Calculated properties

formula; symmetry; system; method; remark; result
trigonal HfZr3P4; P-3m1, no. 164; under +1.12% shear between [11-20] and [1-100]; PBEsol; -; "density of states N(E) averaged over approximately E_F ± 0.4 eV 0.290 states/eV per atom; E(ε) − E(0) 0.434 meV atom⁻¹; shear stress τ 0.695 GPa"
trigonal Ga5Al3Se7S; P3m1, no. 156; under +3% shear between [11-20] and [0001]; r2SCAN+D3(BJ); -; "hole effective mass (harmonic mean over directions) 0.612 m0; E(ε) − E(0) 0.596 meV atom⁻¹; shear stress τ 0.267 GPa"
MoPbO2; P3m1; -; HSE06; -; calculated energy gap 0.00 eV
orthorhombic Hg2CdO3; Cmc2_1, no. 36; at the lattice parameters of Hg2ZnO3; HSE06; -; calculated energy gap 0.71 eV
HfTi2N3; P21/m; -; mBEEF; -; ΔE_f -1.81 eV/atom
trigonal BaIrPtO6; P312, no. 149; +0.5% equibiaxial strain in (0001); r2SCAN+rVV10; -; highest spin magnetic moment among all atomic sites 1.375 Bohr magnetons
orthorhombic Mg6ZnAl; Amm2, no. 38; -; MACE-MPA-0 (machine-learned potential); -; cell volume per atom 20.7 Å3/atom
Fe2Co5Zn; I4/mmm; -; r2SCAN; -; "density of states N(E) averaged over approximately E_F ± 0.2 eV 0.456 states/eV per atom; spin polarisation in the vicinity of the Fermi level -39.73 %; highest spin magnetic moment among all atomic sites 3.018 Bohr magnetons"
rhombohedral Pb4GeS2Se3; R-3m, no. 166; -1% equibiaxial strain in (11-20); HSE06; -; "calculated smallest direct gap 0.621 eV; E(ε) − E(0) 1.854 meV atom⁻¹; ⟨σ_∥⟩ (tension positive) -1.129 GPa"
triclinic C4H6N4O3S2; P-1, no. 2; 3 GPa; rVV10; doubtful; hole effective mass (harmonic mean over directions) 4.384 m0
C3H5AuClN; P21/m; at 2 GPa; revPBE0; -; calculated energy gap 5.13 eV
tetragonal TiAg2Al; P4/mmm, no. 123; at the lattice parameters of TiCu2Al; rMS-RPBEl; -; "density of states N(E) averaged over approximately E_F ± 0.2 eV 0.752 states/eV per atom; average Fermi velocity 4.331 10⁵ m/s"